First-principles data

cubic RuNi2Ge (Fm-3m) was studied in MACE-MPA-0 (machine-learned potential), where its average volume per atom equals 12.6 Å3/atom. Within DFT (PBE), hexagonal Sc9V4Fe (P6_3/mmc) is found to have a ΔH_f of 0.10 eV atom⁻¹. tetragonal CoRhNiAl3 (P4mm) was studied in PET-OMat-S (machine-learned potential), where its bulk modulus K equals 171 GPa. Co3Ni3Sn4S4 (Cm) (-0.8% biaxial strain in the (001) plane) was studied in PET-OMat-S (machine-learned potential), where its average volume per atom equals 16.0 Å3/atom. Within MACE-MPA-0 (machine-learned potential), hexagonal Ir6MoSi6 (P6/mmm) is found to have a lowest zone-centre optic mode frequency (negative when imaginary) of -153.2 1/cm. Within MACE-MPA-0 (machine-learned potential), tetragonal InAgO (P-42m) (remark: doubtful: it relaxed to a cell whose proportions differ from the given one's by over 8%) is found to have an average volume per atom of 20.6 Å3/atom. orthorhombic PbSiGe6 (Amm2) was studied in DFT (PBE), where its longest Si bond length in the first coordination shell equals 2.527 Å. Within RPBE, a free-standing 2D crystal of WMoTe4 (+0.8% biaxial strain in its plane) (remark: doubtful: the k-points may have missed a band edge, or a crossing of bands) is found to have a valence band maximum below the vacuum level of 4.78 eV.